DFT results

1. α-Cr: r2SCAN meta-GGA (remark: doubtful: two programs disagree under PBEsol) imaginary part of the refractive index at 589 nm 4.105, imaginary part of the refractive index at 193 nm 2.451
2. alpha-GeS: r2SCAN meta-GGA (remark: doubtful) imaginary part of the refractive index at 589 nm 0.340
3. Hf2V6SiGe3 in C2: r2SCAN meta-GGA (remark: doubtful: two programs disagree under PBEsol) imaginary part of the refractive index at 589 nm 3.283
4. W3MoO12 in I4mm: HSE06 hybrid DFT (remark: doubtful) imaginary part of the refractive index at 589 nm 0.018
5. TiP-type HfAs: GGA-PBEsol (remark: doubtful: two programs disagree under PBEsol) imaginary part of the refractive index at 589 nm 2.879
6. Cd3MnS3Se in #123: r2SCAN meta-GGA (remark: not the ground state; doubtful) imaginary part of the refractive index at 589 nm 0.075
7. Pb3CdSe4 in #139: HSE12s (remark: doubtful) imaginary part of the refractive index at 589 nm 1.243
8. ordered Cd0.75Hg0.25S0.75Se0.25 in #123: GGA-PBEsol (remark: doubtful: two programs disagree under PBEsol) imaginary part of the refractive index at 589 nm 0.406